DFT results

Q: What does r2SCAN give for an O atom (bonded to 2 In and 1 Zn at 1.86 to 2.17 Å) in In-Zn-O in the amorphous phase (In:Zn at. ratio 1:5) (pristine structure from quench run 6) (remark: such values missed their lab check; a learned potential made the glass)?
A: The ¹⁷O NMR quadrupolar coupling parameter C_Q is 4.84 MHz and the quadrupole asymmetry parameter η is 0.40.

Q: What does HSE06 on r²SCAN geometries give for an O atom (bonded to 3 Ga; 3.39 Å from the defect) at interstitial H (charge -1; as a hydroxyl; nearest metals Ga at 2.6 Å, In at 2.7 Å, Ga at 2.8 Å, Ga at 2.9 Å and Ga at 3.2 Å) in amorphous In-Ga oxide (In:Ga = 1:5) (remark: such values missed their lab check; a learned potential made the glass; metals trap two of the electrons, and in HSE06 such forms are almost never as stable as charge +1; includes a lasting rearrangement of the glass)?
A: The ¹⁷O NMR quadrupolar coupling parameter C_Q is 5.07 MHz.

Q: What does HSE06 on r²SCAN geometries give for an O atom (bonded to 2 Ga and 1 Zn at 1.81 to 1.98 Å) in amorphous indium gallium zinc oxide with an atomic ratio of In:Ga:Zn = 2:1:2 (pristine structure from quench run 5) (remark: such values missed their lab check; a learned potential made the glass; the sign means little, as η is near 1)?
A: The ¹⁷O NMR quadrupolar coupling parameter C_Q is -4.66 MHz.

Q: What does r2SCAN give for an O atom (bonded to 2 In and 1 Ga at 1.87 to 2.19 Å) in amorphous In-Ga oxide (In:Ga = 1:1) (defect-free, quenched sample 7) (remark: such values missed their lab check; a learned potential made the glass)?
A: The ¹⁷O NMR quadrupolar coupling parameter C_Q is 4.77 MHz and the quadrupole asymmetry parameter η is 0.69.

Q: What does LAK on r²SCAN geometries give for an O atom (bonded to 1 In and 3 Ga; 3.20 Å from the defect) at interstitial H (charge -1; as a hydroxyl; nearest metals Ga at 2.4 Å, Ga at 2.7 Å, In at 2.8 Å, In at 3.0 Å and Ga at 3.1 Å) in amorphous In-Ga-Zn oxide (In:Ga:Zn = 1:4:1) (remark: such values missed their lab check; a learned potential made the glass; metals trap two of the electrons, and in HSE06 such forms are almost never as stable as charge +1)?
A: The ¹⁷O NMR quadrupolar coupling parameter C_Q is 2.55 MHz.

Q: What does r2SCAN give for an O atom (bonded to 3 In; 3.03 Å from the defect) at an O vacancy holding one H (charge +1; as H on metal; the missing O was bonded to 4 In; nearest metals In at 2.0 Å, In at 2.5 Å, In at 2.6 Å, In at 3.4 Å and In at 4.2 Å) in amorphous indium gallium zinc oxide with an atomic ratio of In:Ga:Zn = 10:1:1 (remark: such values missed their lab check; a learned potential made the glass)?
A: The ¹⁷O NMR quadrupolar coupling parameter C_Q is 3.44 MHz and the quadrupole asymmetry parameter η is 0.78.

Task: estimate the LAK on r²SCAN geometries result for an O atom (bonded to 4 In; 2.90 Å from the defect) at an O vacancy holding one H (charge +1; as H on metal; the missing O was bonded to 3 In and 1 Zn; nearest metals In at 2.2 Å, In at 2.3 Å, Zn at 2.5 Å, In at 2.6 Å and Ga at 3.3 Å) in amorphous In-Ga-Zn oxide (In:Ga:Zn = 4:1:1) (remark: such values missed their lab check; a learned potential made the glass).
Answer: ¹⁷O NMR quadrupolar coupling parameter C_Q -1.51 MHz

Task: estimate the HSE06 on r²SCAN geometries result for an O atom (bonded to 4 In at 2.15 to 2.37 Å) in amorphous In-Zn oxide (In:Zn = 2:1) (defect-free, quenched sample 4) (remark: such values missed their lab check; a learned potential made the glass).
Answer: ¹⁷O NMR quadrupolar coupling parameter C_Q 3.88 MHz

Task: estimate the r2SCAN result for an O atom (bonded to 1 In and 3 Zn; 3.93 Å from the defect) at interstitial H (charge -1; as H on metal; nearest metals Zn at 1.8 Å, In at 1.9 Å, Ga at 2.6 Å, Ga at 3.0 Å and In at 3.0 Å) in amorphous In-Ga-Zn oxide (In:Ga:Zn = 3:2:1) (remark: such values missed their lab check; a learned potential made the glass; usually not the lowest form at this charge).
Answer: ¹⁷O NMR quadrupolar coupling parameter C_Q -2.07 MHz and quadrupole asymmetry parameter η 0.78

Task: estimate the r2SCAN result for an O atom (neighbours Zn at 1.87 Å (which has 3 O), Zn at 1.93 Å (4 O), Zn at 1.98 Å (4 O), Zn at 2.29 Å (4 O); 2.61 Å from the defect) at interstitial H (charge -1; as H on metal; nearest metals Zn at 1.7 Å, Zn at 1.7 Å, Ga at 2.9 Å, Zn at 3.2 Å and Zn at 3.2 Å) in Ga-Zn-O in the amorphous phase (Ga:Zn at. ratio 1:5) (remark: such values missed their lab check; a learned potential made the glass; usually not the lowest form at this charge; the sign means little, as η is near 1).
Answer: ¹⁷O NMR quadrupolar coupling parameter C_Q 3.70 MHz and quadrupole asymmetry parameter η 0.91

Task: estimate the LAK on r²SCAN geometries result for an O atom (neighbours Ga at 1.83 Å (which has 4 O), Zn at 1.92 Å (4 O), Zn at 1.92 Å (4 O); 3.45 Å from the defect) at an O vacancy (charge +2; the missing O was bonded to 4 Zn; nearest metals Zn at 2.2 Å, Zn at 2.5 Å, Zn at 2.6 Å, Ga at 3.3 Å and Ga at 3.6 Å) in amorphous indium gallium zinc oxide with an atomic ratio of In:Ga:Zn = 1:1:2 (remark: such values missed their lab check; a learned potential made the glass).
Answer: ¹⁷O NMR quadrupolar coupling parameter C_Q 4.10 MHz and quadrupole asymmetry parameter η 0.36

Task: estimate the LAK on r²SCAN geometries result for an O atom (bonded to 4 Ga; 2.99 Å from the defect) at interstitial H (charge +1; as a hydroxyl; nearest metals Ga at 2.3 Å, Ga at 2.6 Å, Ga at 2.7 Å, Ga at 2.7 Å and Ga at 2.9 Å) in amorphous Ga2O3 (remark: such values missed their lab check; a learned potential made the glass).
Answer: ¹⁷O NMR quadrupolar coupling parameter C_Q -2.30 MHz

Task: estimate the HSE06 on r²SCAN geometries result for an O atom (bonded to 4 Zn at 1.85 to 2.48 Å) in amorphous Ga-Zn oxide (Ga:Zn = 1:2) (defect-free, quenched sample 4) (remark: such values missed their lab check; a learned potential made the glass).
Answer: ¹⁷O NMR quadrupolar coupling parameter C_Q 3.31 MHz

Q: What does r2SCAN give for an O atom (bonded to 2 In, 1 Ga and 1 Zn; to 2 In and 2 Ga without the defect; 2.30 Å from the defect) at an O vacancy holding one H (charge +1; as H on metal; the missing O was bonded to 1 In and 2 Zn; nearest metals Zn at 1.9 Å, In at 1.9 Å, Zn at 1.9 Å, Ga at 3.5 Å and Ga at 3.7 Å) in amorphous indium gallium zinc oxide with an atomic ratio of In:Ga:Zn = 1:2:1 (remark: such values missed their lab check; a learned potential made the glass; includes a lasting rearrangement of the glass)?
A: The ¹⁷O NMR quadrupolar coupling parameter C_Q is 4.24 MHz and the quadrupole asymmetry parameter η is 0.22.

Task: estimate the LAK on r²SCAN geometries result for an O atom (neighbours Ga at 1.91 Å (which has 3 O), Ga at 1.99 Å (5 O), Zn at 2.02 Å (4 O), In at 2.29 Å (5 O); 2.67 Å from the defect) at an O vacancy holding one H (charge -1; as H on metal; the missing O was bonded to 2 In, 1 Ga and 1 Zn; nearest metals In at 2.1 Å, Zn at 2.1 Å, Ga at 2.3 Å, In at 2.9 Å and Ga at 3.4 Å) in amorphous indium gallium zinc oxide with an atomic ratio of In:Ga:Zn = 2:3:1 (remark: such values missed their lab check; a learned potential made the glass; it may ionize in a larger cell; metals trap two of the electrons, and in HSE06 such forms are almost never as stable as charge +1).
Answer: ¹⁷O NMR quadrupolar coupling parameter C_Q -3.16 MHz and quadrupole asymmetry parameter η 0.54

Task: estimate the HSE06 on r²SCAN geometries result for an O atom (bonded to 1 In, 2 Ga and 1 Zn; 2.67 Å from the defect) at an O vacancy (charge 0; the missing O was bonded to 1 In, 1 Ga and 2 Zn; nearest metals Ga at 1.5 Å, Zn at 1.7 Å, Zn at 2.1 Å, In at 2.4 Å and Zn at 3.4 Å) in amorphous indium gallium zinc oxide with an atomic ratio of In:Ga:Zn = 4:2:3 (remark: such values missed their lab check; a learned potential made the glass; the sign means little, as η is near 1).
Answer: ¹⁷O NMR quadrupolar coupling parameter C_Q 4.20 MHz

Task: estimate the LAK on r²SCAN geometries result for an O atom (bonded to 3 Ga; 2.47 Å from the defect) at an O vacancy (charge +2; the missing O was bonded to 3 Ga; nearest metals Ga at 2.3 Å, Ga at 2.3 Å, Ga at 2.9 Å, Ga at 3.0 Å and Zn at 3.3 Å) in Ga-Zn-O in the amorphous phase (Ga:Zn at. ratio 5:1) (remark: such values missed their lab check; a learned potential made the glass; includes a lasting rearrangement of the glass).
Answer: ¹⁷O NMR quadrupolar coupling parameter C_Q 5.38 MHz

Task: estimate the HSE06 on r²SCAN geometries result for an O atom (bonded to 5 Zn; 2.94 Å from the defect) at interstitial H (charge -1; as H on metal; nearest metals Zn at 1.6 Å, In at 1.9 Å, Zn at 2.7 Å, Zn at 3.0 Å and Zn at 3.1 Å) in In-Zn-O in the amorphous phase (In:Zn at. ratio 1:3) (remark: such values missed their lab check; a learned potential made the glass; usually not the lowest form at this charge).
Answer: ¹⁷O NMR quadrupolar coupling parameter C_Q 2.48 MHz

Q: What does HSE06 on r²SCAN geometries give for an O atom (bonded to 4 Zn; to 5 Zn without the defect; 2.88 Å from the defect) at an O vacancy holding one H (charge -1; as H on metal; the missing O was bonded to 4 Zn; nearest metals Zn at 1.7 Å, Zn at 1.8 Å, Zn at 2.3 Å, Zn at 3.2 Å and Zn at 3.4 Å) in amorphous In-Zn oxide (In:Zn = 1:2) (remark: such values missed their lab check; a learned potential made the glass; it may ionize in a larger cell; metals trap two of the electrons, and in HSE06 such forms are almost never as stable as charge +1; includes a lasting rearrangement of the glass)?
A: The ¹⁷O NMR quadrupolar coupling parameter C_Q is 5.94 MHz.

Task: estimate the r2SCAN result for an O atom (bonded to 5 In at 2.13 to 2.54 Å) in non-crystalline In₂O₃ (pristine structure from quench run 5) (remark: such values missed their lab check; a learned potential made the glass; the sign means little, as η is near 1).
Answer: ¹⁷O NMR quadrupolar coupling parameter C_Q 3.24 MHz and quadrupole asymmetry parameter η 0.95

Q: What does r2SCAN give for an O atom (bonded to 1 In and 2 Ga; 2.72 Å from the defect) at an O vacancy with one H 2.3 Å away (charge -1; as H on metal; the missing O was bonded to 1 In and 3 Ga; the metals nearest to the vacant site are Ga at 1.6 Å, Ga at 1.7 Å, Ga at 2.3 Å, In at 2.7 Å and Ga at 3.3 Å) in In-Ga-O in the amorphous phase (In:Ga at. ratio 1:2) (remark: such values missed their lab check; a learned potential made the glass; metals trap two of the electrons, and in HSE06 such forms are almost never as stable as charge +1; the sign means little, as η is near 1)?
A: The ¹⁷O NMR quadrupolar coupling parameter C_Q is -4.21 MHz and the quadrupole asymmetry parameter η is 0.95.

Q: What does HSE06 on r²SCAN geometries give for an O atom (bonded to 3 In and 1 Zn; 2.71 Å from the defect) at an O vacancy (charge +2; the missing O was bonded to 2 In and 2 Zn; nearest metals Zn at 1.8 Å, In at 2.6 Å, Zn at 2.6 Å, In at 2.7 Å and In at 3.4 Å) in amorphous indium gallium zinc oxide with an atomic ratio of In:Ga:Zn = 2:1:3 (remark: such values missed their lab check; a learned potential made the glass; includes a lasting rearrangement of the glass)?
A: The ¹⁷O NMR quadrupolar coupling parameter C_Q is 1.76 MHz.

Q: What does r2SCAN give for an O atom (bonded to 3 In and 1 Zn; to 2 In, 1 Ga and 1 Zn without the defect; 3.72 Å from the defect) at interstitial H (charge +1; as a hydroxyl; nearest metals Zn at 2.4 Å, Zn at 2.5 Å, Zn at 2.7 Å, Zn at 2.8 Å and Ga at 3.1 Å) in amorphous In-Ga-Zn oxide (In:Ga:Zn = 3:1:2) (remark: such values missed their lab check; a learned potential made the glass)?
A: The ¹⁷O NMR quadrupolar coupling parameter C_Q is 3.37 MHz and the quadrupole asymmetry parameter η is 0.55.

Q: What does r2SCAN give for an O atom (bonded to 2 Ga and 1 Zn at 1.83 to 1.98 Å) (the higher in coupling of 2 such) in Ga-Zn-O in the amorphous phase (Ga:Zn at. ratio 2:1) (pristine structure from quench run 8) (remark: such values missed their lab check; a learned potential made the glass)?
A: The ¹⁷O NMR quadrupolar coupling parameter C_Q is 5.48 MHz and the quadrupole asymmetry parameter η is 0.69.